{"formula": "WSiC2", "sg": "P3m1", "xc": "PBEsol", "heat of formation [eV atom⁻¹]": 0.24}
{"formula": "CuSbSe2", "sg": "R-3m", "xc": "SevenNet-0 (machine-learned potential)", "heat of formation [eV atom⁻¹]": -0.13, "observed": "CuSbSe2 (Pnma): formation enthalpy -98.5 kJ/mol (298 K, EMF)"}
{"formula": "Mg3Y2Bi4", "sg": "P-43m", "xc": "MACE-MPA-0 (machine-learned potential)", "heat of formation [eV atom⁻¹]": -0.28}
{"formula": "TaNiSi", "sg": "F-43m", "xc": "WC", "heat of formation [eV atom⁻¹]": -0.37}
{"formula": "TiSnTe4", "sg": "P3m1", "xc": "PBE", "remark": "doubtful: it includes the strain energy of another functional's geometry", "heat of formation [eV atom⁻¹]": -0.35}
{"formula": "V4CP2", "sg": "P-62m", "xc": "PBE", "heat of formation [eV atom⁻¹]": -0.78}
{"formula": "SnP", "sg": "P63/mmc", "case": "started as wurtzite", "xc": "r²SCAN", "remark": "doubtful: it includes the strain energy of another functional's geometry", "heat of formation [eV atom⁻¹]": 0.06}
{"formula": "MgZn3O4", "sg": "Pmc2_1", "case": "ordered Pmc21 structure with 42% unlike-atom pairs", "xc": "SevenNet-0 (machine-learned potential)", "heat of formation [eV atom⁻¹]": -1.77}
{"formula": "GeBi2SeTe3", "case": "sheet", "xc": "PBEsol", "heat of formation [eV atom⁻¹]": -0.19}
{"formula": "Pt3CdO6", "sg": "Cmmm", "xc": "r²SCAN", "heat of formation [eV atom⁻¹]": -0.85}
{"formula": "MgHgZn3S5", "sg": "R3m", "xc": "r²SCAN", "remark": "doubtful: it includes the strain energy of another functional's geometry", "heat of formation [eV atom⁻¹]": -0.93}
{"formula": "Zr5Al2C3", "sg": "R-3m", "xc": "PBE+rVV10L", "remark": "doubtful: it includes the strain energy of another functional's geometry", "heat of formation [eV atom⁻¹]": -0.77}
{"formula": "ZrHf2N4", "sg": "Pm", "xc": "r2SCAN+D3(BJ)-ATM", "remark": "doubtful: it includes the strain energy of another functional's geometry", "heat of formation [eV atom⁻¹]": -1.74}
{"formula": "FeCoO2", "sg": "P3m1", "xc": "PBEsol", "heat of formation [eV atom⁻¹]": -0.73}
{"formula": "Mo4SSe5Te2", "sg": "Pm", "xc": "PBE+D3(BJ)", "heat of formation [eV atom⁻¹]": -0.59}
{"formula": "Al2B2N3P", "sg": "P-6m2", "xc": "PET-MAD-S 1.6 (machine-learned potential)", "remark": "doubtful: it includes the strain energy of another functional's geometry", "heat of formation [eV atom⁻¹]": -0.42}